| formula | symmetry | system | functional | remark | result |
|---|---|---|---|---|---|
| p(2×2) asymmetric-dimer reconstruction of clean Si(100) | - | surface Si atom (bonded to 3 Si, and to N of the adsorbate; 0.3 Å below the adsorbate-free surface's top heavy atom; one of 2 alike) beside reacted Ta(NMe2)5 (split into C6H18N3Ta (on Si) and 2 × C2H6N (on Si)), coverage 0.85 × 10¹⁴ cm⁻² | r2SCAN on r2SCAN+rVV10 geometries | other products may be lower | ground-state Bader charge of Si 0.73 e; atoms-in-molecules (AIM) charge on Si with the core vacancy present and its charge counted -0.27 e |
| dried amorphous SiO2, with strained, exposed Si and 1.4 free OH per nm² | - | surface Si atom (bonded to 3 O, and to N of the adsorbate; 1.4 Å below the adsorbate-free surface's top heavy atom) beside reacted Ta(NMe2)5 (split into C8H24N4Ta (on O) and C2H6N (on Si)), coverage 0.69 per nm² | r2SCAN on r2SCAN+rVV10 geometries | one small patch, and a learned potential made the glass; the surface is metastable, as it has a lower form; other products may be lower | ground-state Bader charge of Si 3.20 e; atoms-in-molecules (AIM) charge on Si with the core vacancy present and its charge counted 3.40 e |
| clean Si-Co-Si trilayer-terminated CoSi₂(111) | - | surface Si atom (bonded to 4 Co and 2 Si, and to N of the adsorbate; 1.3 Å below the adsorbate-free surface's top heavy atom) beside reacted NF3 (split into N (on Co and Si) and 3 × F (on Si)), coverage 0.91 × 10¹⁴ cm⁻² | r2SCAN on r2SCAN+rVV10 geometries | other products may be lower | ground-state Bader charge of Si 1.23 e; atoms-in-molecules (AIM) charge on Si with the core vacancy present and its charge counted 0.24 e |
| hydroxyl-covered monoclinic HfO₂(1̄11) with OH densities of 2.3 nm⁻² (terminal) and 2.3 nm⁻² (bridging) | - | Si atom (bonded to 3 H and N; one of 2 alike) of intact adsorbed trisilylamine, coverage 0.76 × 10¹⁴ cm⁻² | r2SCAN on r2SCAN+rVV10 geometries | - | ground-state Bader charge of Si 2.71 e; atoms-in-molecules (AIM) charge on Si with the core vacancy present and its charge counted 2.02 e; adsorbate Bader electron gain in the core-hole state (overstates charge transfer) 0.17; initial-state ΔBE(Si 2p3/2) range across like atoms (max − min) 0.27 eV |
| beta-trisilicon tetranitride | - | Hᵢ–V_N pair, charge +2, on the N site with 3 Si at 1.73 Å, atom: Si with 3 N at 1.66 Å, 2.4 Å from the defect | DFT (r2SCAN) | - | ground-state Bader charge of Si 2.96 e; Bader charge difference Δq of Si (defective minus pristine crystal) -0.12 e |
| Mo2N | I41/amd | Si on N's site | DFT (r2SCAN) | - | QTAIM atomic charge q(Si) -0.31 e; Si site moment, m(Si) 0.0 μB; Ω_rel 12.8 Å³; d_min(Si-Mo) 2.27 Å; d_min(Si-N) 2.85 Å |
| 4H-carborundum | P6₃mc, no. 186 | Hᵢ–O_C pair, 4H polytype, charge +1, on the C site with 4 Si at 1.88 to 1.90 Å, atom: Si with 1 H at 1.77 Å, 3 C at 1.87 to 1.88 Å and 1 O at 1.97 Å, 1.8 Å from the defect | DFT (r2SCAN) | - | ground-state Bader charge of Si 2.75 e; Bader charge difference Δq of Si (defective minus pristine crystal) 0.01 e |
| NiSi(010) (clean surface, Pnma indexing, b = shortest axis) | - | surface Si atom (bonded to H, 4 Ni and Si; 0.1 Å above the adsorbate-free surface's top heavy atom) beside reacted HF (split into F (on Si) and H (on Si)), coverage 0.89 × 10¹⁴ cm⁻² | r2SCAN on r2SCAN+rVV10 geometries | the thin slab distorts; the surface is metastable, as it has a lower form; other products may be lower | ground-state Bader charge of Si 0.87 e; atoms-in-molecules (AIM) charge on Si with the core vacancy present and its charge counted -0.07 e |